DFT results

Within HSE06, Y on Zr's site in monoclinic ZrO2 (P21/c) (charge +1, spin 1, about C1 symmetry, nucleus: O with 3 Zr at 2.09 to 2.40 Å and 1 O at 2.26 Å, 2.68 Å from the atom with the most spin) (remark: a lower, rearranged state exists) is found to have a p-orbital spin population in the atom's PAW sphere of 0.466 electrons.

The Ge-Y pair (Ge(La)–Y(La)) in hexagonal lanthanum oxide (P-3m1) (charge 0, spin 1/2, about Cs symmetry, nucleus: La with 7 O at 2.34 to 2.70 Å, 3.45 Å from the atom with the most spin, mean of 2 alike) was studied in DD-PBE0 on HSE06 geometries (remark: this charge is never the stable one; the isotropic part lacks core polarization), where its isotropic part of the ¹³⁹La hyperfine tensor equals 16.7 MHz and its b(¹³⁹La) (A∥ = a_iso + 2b) equals 0.75 MHz.

Within r²SCAN+rVV10 on rev-vdW-DF2 geometries, an ordered monolayer of the carboxylic acid C13H23F3O2 (R-COOH → RCOO* + ½ H2, R = 12,12,12-trifluorododecyl) on unmodified tungsten (110) (3.54 molecules per nm², 1 per cell) (remark: this kind of calculation missed its lab check; such changes were mostly too negative; a carboxylate has bent over, and binds through its carbon too) is found to have a WF shift vs. uncoated substrate of -0.34 eV.

Within PBEsol on r²SCAN+rVV10 geometries, perovskite BaTiO3 with 4 La for Ba and 4 Al for Ti in 8 formula units (one quasi-random cell, stress-free, space group Cc, pseudocubic axes a ≤ b ≤ c) (remark: not checked against measurements) is found to have an average barium Born charge along a of 2.90 e, a mean Born effective charge Z*bb of Ba of 2.90 e, a mean Ba Born charge Z* parallel to the c axis of 2.91 e, an average lanthanum Born charge along a of 4.32 e, a mean Born effective charge Z*bb of La of 4.32 e and a mean La Born charge Z* parallel to the c axis of 4.34 e.

Within HSE06 ΔSCF on r²SCAN geometries, the Ge-Zr pair (Ge(Y)–Zr(Y)) in cubic yttrium oxide (charge 0, on the Y site with 6 O at 2.28 Å and the Y site with 6 O at 2.25 to 2.33 Å, atom: Zr with 6 O at 2.00 to 2.30 Å, part of the defect) (remark: such values missed their lab check, which had only other elements) is found to have a Zr 3d binding energy minus that of zirconium substituting for yttrium in charge state +1 of -0.73 eV.

Within HSE06, a V_O–Cl complex near the SiO2/polar GaN interface (0.7 Å into the amorphous SiO2 from interface 1, the Ga face, (0001), of GaN against SiO2) (remark: one site in one model) is found to have a net magnetic moment (spin only) in charge state +1 of 0.00 μ_B, a nearest-neighbor distance of the Cl atom, to Si, charge state +1 of 2.200 angstrom and an IAO atomic charge of Cl for the defect in charge state +1 of -0.14 e.

A Zn atom (bonded to 4 O; 3.31 Å from the defect) at interstitial H (charge -1; as H on metal; nearest metals Ga at 1.6 Å, Ga at 2.0 Å, Ga at 2.9 Å, In at 3.0 Å and Zn at 3.3 Å) in amorphous In-Ga-Zn oxide (In:Ga:Zn = 1:3:6) was studied in LAK on r²SCAN geometries (remark: such values missed their lab check; a learned potential made the glass; usually not the lowest form at this charge), where its ⁶⁷Zn quadrupolar coupling constant C_Q equals -32.7 MHz.

Within LDA, oxygen-deficient tetragonal Hf0.5Zr0.5O2 (P42/nmc), 1.56% of O sites vacant with no charge compensation (clamped to the polar phase's (111) plane at 0% biaxial strain, in its own lowest orientation, one quasi-random Hf16Zr16O63 cell) (remark: the same calculation in r2SCAN+rVV10 missed its lab check) is found to have a relative energy with respect to the ferroelectric Pca2_1 film of 39.3 meV per formula unit.